Crystal; Space group; Case; Method; net magnetization [μ_B/atom]
PdFe4Pt2; Cm; -; SCAN+rVV10; 1.9
MnTe6Ti2; C2/m, no. 12; 2D form, 2 layers thick; rVV10; 0.3